DFT results

Bi2NiMnO6 [P21/c], neutral O vacancy, O-rich by r²SCAN+U -> formation energy 2.87 eV
P(221) surface [C2/m, #12] by r²SCAN+rVV10 -> surface energy σ 0.15 J m⁻²
Sr2Zn2As3 [C2/m, #12] by HSE06 -> calculated smallest direct gap 0.71 eV, calculated band gap with SOC 0.65 eV
VRu4Ga3 [I4/mmm, #139] by r2SCAN -> shear modulus μ 111 GPa, Young's modulus of elasticity 290 GPa
Li3Ag2(001) surface [P4/mmm, #123] by RPBE -> non-dissociative CO adsorption energy with the RPBE functional -0.85 eV
Zr2Te [Pnma], (100) surface by r2SCAN -> surface energy σ 0.97 J m⁻²
Sc16CrGe15O56 [R-3m, #166] by r2SCAN -> D_calc 5.16 g/cm^3, energy relative to competing phases 7 meV per atom, cohesive energy per atom 6.02 eV per atom
HoY3Fe4Ge8O28 [P1, #1] by r²SCAN+U -> volume per atom 12.4 Å³ per atom
LuRu3B2 [P6/mmm, #191] by PBEsol -> magnetization M 0.00 μB per atom
brannerite-type MgV2O6(001) surface [C2/m, #12] by r²SCAN+rVV10 -> surface energy σ 0.76 J m⁻²
ordered Mg0.75Zn0.25Se [P-43m, #215] by HSE06 -> HSE06 hole complexity factor 1.9, m_h* in the lightest direction (HSE06) 1.13 m0, HSE06-calculated hole mass m_h along the highest-mass direction 1.13 m0, smallest HSE06-calculated vertical energy distance from the hole band to the next band near the VB edge 0.00 eV, assured N_v*K* for holes (HSE06) 1.9, assured DOS mass m_d* for holes from HSE06 1.76 m0
Ba4P2O [Cmce, #64] by r²SCAN+rVV10 -> calculated E_gap 1.21 eV
CuCd2InSe4 [I-42m, #121] by r²SCAN+rVV10 -> volume per atom 26.2 Å³ per atom
alpha'-Sr2SiO4(010) surface [Pnma, #62] by r²SCAN+rVV10 -> surface energy σ 1.12 J m⁻²
rock-salt RbCl [Fm-3m] by r²SCAN+rVV10 -> bulk modulus B 19 GPa; vs measured: bulk modulus = 16.2 GPa (rock salt, single crystal, 295 K, adiabatic, ultrasonic pulse)
SrZrGe2O7 [C2] by r²SCAN+rVV10 -> ΔH_f -2.71 eV per atom
RuGa15Bi8P8(021) surface [C2, #5] by r²SCAN+rVV10 -> surface energy σ 0.73 J m⁻²
Co5Ga6 [Immm, #71] by r2SCAN -> shear modulus μ 79 GPa, Young's modulus of elasticity 202 GPa
NaNbO2 [P63/mmc, #194], start: r²SCAN by G0W0 from r²SCAN -> minimum direct gap from r²SCAN-based G₀W₀ 2.50 eV, direct QP gap minus fundamental QP gap (G_0W_0 from r2SCAN) 0.15 eV
SrNiTeO6 [P312, #149], face: (0 0 1) by r²SCAN+rVV10 -> surface energy of the most stable (001) termination 1.29 J m⁻²
α-ZnP2 [P43212], (112) surface by r2SCAN -> surface energy σ 0.86 J m⁻²
MnNiSi(112) surface [Pnma, #62] by r2SCAN -> vacuum work function 4.69 eV
Ge5Se7(20-3) surface [C2/m, #12] by r²SCAN+rVV10 -> surface energy σ 0.24 J m⁻²
HfZr2N4 [Cmcm], (001) surface by r2SCAN (remark: may be polar) -> surface energy σ 1.69 J m⁻²